Calculated properties

compound  space group  system  theory  remark  computed lowest direct band-gap energy E_dir [eV]  experiment
ZrO2  P42/nmc  (100) surface, 5.4 Å film  HSE06@PBE  -  4.385  ZrO2 (tetragonal, P42/nmc): smallest direct gap 5.87 eV (film, nanostructure, 5 nm layers in Al2O3 nanolaminate, Al2O3 absorption subtracted, optical transmission and reflection)
ordered In0.5Ga0.5Se  P63mc  ultrathin sheet, number of layers: 2  HSE06@PBE  -  1.757  -
zirconium tin sulfide (ZrSnS4)  P2/m  -  HSE03  -  1.082  -
indium gallium selenide (InGa5Se6)  Cm  ultrathin sheet, number of layers: 2  HSE06@PBE  -  2.210  -
CdI2-type HfS2  -  -  PBE0@PBE  -  3.452  -
indium aluminum arsenide (In2AlAs3)  P3m1  (11-20)-oriented surface, 8.5 Å thin film  DFT-r2SCAN  -  1.410  -
Cd2PI(11-20) slab  P3m1  8.7 Å thin film  DFT-PBEsol  -  1.342  -
hafnium platinum sulfide (HfPtS4)  P2/m  -  LDA (VWN)  doubtful: the cell's symmetry or starting geometry may have kept it from a lower structure  0.860  -
InAlPAs(11-20) slab  R3m  10.3 Å thin film  DFT-HSE06  -  1.841  -
BiSbTe2Se  R3m  ultrathin sheet, 1-layer slab  HSE06@PBE  -  1.385  -
cuprite (Cu2O)  -  -  DFT-HSE06  -  1.958  band gap 2.17 eV (300 K, direct)
ordered Cs0.5K0.5F(110) slab  P4/mmm  5.7 Å thin film  HSE06@PBE  -  6.125  -